First-principles data

Crystal & Functional & Remark & Rate per path of the adatom exchange mechanism with a surface-layer atom at 25 °C [s⁻¹] & Rate per path of the adatom exchange mechanism with a surface-layer atom at 100 °C [s⁻¹] & Rate per path of the adatom exchange mechanism with a surface-layer atom at 250 °C [s⁻¹] & Rate per path of the adatom exchange mechanism with a surface-layer atom at 400 °C [s⁻¹] \\
\hline
a single Ru adatom on Ru(0001) with Si in a quarter of its top layer & transition-state theory on RPBE with PBEsol's prefactor & not checked against measurements; the added element's arrangement is assumed; the prefactor is assumed, and may be tenfold off & 3.5e-05 & 0.092 & 740 & 110000 \\
lone W adatom on an Cu-doped W(110) surface (1/4 of top-layer sites substituted) & transition-state theory on RPBE with r2SCAN+rVV10's prefactor & not checked against measurements; the added element's arrangement is assumed; the prefactor is assumed, and may be tenfold off & 0.00027 & 0.44 & 2000 & 210000 \\
adsorbed Ru monomer on Ti(0001) stretched biaxially by 3% & transition-state theory on PBEsol & not checked against measurements; the prefactor is assumed, and may be tenfold off & 0.11 & 54 & 62000 & 3e+06 \\
lone Ir adatom on an Si-doped Ir(111) surface (1/4 of top-layer sites substituted) & transition-state theory on RPBE & not checked against measurements; probably depends on the cell's size; the added element's arrangement is assumed; the prefactor is assumed, and may be tenfold off & 1.7e+07 & 2.8e+08 & 7.4e+09 & 4.8e+10 \\
single Ru adatom on 1 ML pseudomorphic Mo/Ta(110) & transition-state theory on r2SCAN+rVV10 & not checked against measurements; the added element's arrangement is assumed; the prefactor is assumed, and may be tenfold off & 1.7e-07 & 0.0012 & 31 & 8300 \\
single Ru adatom on the Cu(111) surface whose outermost layer is one-quarter Pb & transition-state theory on RPBE with r2SCAN+rVV10's prefactor & not checked against measurements; the adatom is metastable, as it's lower once it enters or rearranges the surface; functionals disagree on its spin; the added element's arrangement is assumed; the prefactor is assumed, and may be tenfold off & 3.1e-05 & 0.080 & 600 & 85000 \\
lone Al adatom on an Ge-doped Al(111) surface (1/4 of top-layer sites substituted) & transition-state theory on r2SCAN+rVV10 & not checked against measurements; the added element's arrangement is assumed; the prefactor is assumed, and may be tenfold off & 2e+09 & 9e+09 & 5.1e+10 & 1.3e+11 \\
a single Mo adatom on Co(0001) with Ta in a quarter of its top layer & transition-state theory on r2SCAN+rVV10 with RPBE's prefactor & not checked against measurements; the added element's arrangement is assumed; the prefactor is assumed, and may be tenfold off & 1.1e-11 & 6.6e-07 & 0.19 & 200 \\
single Ru adatom on 1 ML pseudomorphic Ag/Mo(110) & transition-state theory on r2SCAN+rVV10 & not checked against measurements; the clean slab's structure differs between functionals; the added element's arrangement is assumed; the prefactor is assumed, and may be tenfold off & 0.012 & 8.8 & 17000 & 1.1e+06 \\